formula  space group  system  functional  remark  overall ΔE per removed atom [eV]
bulk ZnCl2  Pna21  etch reaction ZnCl2(s) + C2H6(g) → ZnCl(C2H5)(g) + HCl(g)  HSE06-D3(BJ)//r2SCAN+rVV10  only r2SCAN+rVV10 has a lab check's verdict  3.08
YF3(010)  -  reaction Y* + 3 F* + HCOOH(g) → Y vacancy + YF2(HCOO)(g) + HF(g) at a top Y atom (originally bonded to 8 F), 1.66 nm² cell  HSE06-D3(BJ)//r2SCAN+rVV10  r2SCAN+rVV10 missed its lab check on which materials etch  5.56
α-AlF3(11-20)  -  reaction Al* + 3 F* + HNMe2(g) → Al vacancy + AlF2(NMe2)(g) + HF(g) at a top Al atom (originally bonded to 5 F), 1.39 nm² cell  RPBE//r2SCAN+rVV10  r2SCAN+rVV10 missed its lab check on which materials etch  3.16
bare CaO(100)  -  reaction Ca* + 2 H(Me2amd)(g) → Ca vacancy holding 2 H + Ca(Me2amd)2(g) (Me2amd = N,N'-dimethylacetamidinate) at a top Ca atom (originally bonded to 5 O), 1.37 nm² cell  ωB97M-V//r2SCAN+rVV10  r2SCAN+rVV10 missed its lab check on which materials etch  1.37